Calculated properties

Calculations on cubic CrMnFeAs (#216) with r2SCAN yield a mean Bader charge (Cr) of 0.55 e, a mean Bader charge (Mn) of 0.34 e, a mean Bader charge (Fe) of -0.03 e and a mean Bader charge (As) of -0.87 e.